Computed values

Compound & Case & Theory & Remark & Rise of the F (at 7.73 fs) [Å] & Rise of the F (at 16.59 fs) [Å] & Rise of the F (at 25.3 fs) [Å] & Rise of the F (at 37.49 fs) [Å] & Rise of the F (at 51.49 fs) [Å] & Rise of the F (at 64.27 fs) [Å] \\
\hline
monolayer MoS$_2$ with F substituting for S at 1.4 per nm² & recoil ejection of F from the surface, kick along the outward normal to the F atom, which has 3 F-Mo bonds to the surface and lies 0.27 Å below the highest atom, 1.40 nm² cell at 0 K, one trajectory after a recoil of 5.063 eV & r2SCAN molecular dynamics & the fragment may still share charge with the slab where its flight was stopped & 0.54 & 1.07 & 1.51 & 2.04 & 2.56 & 3.00 \\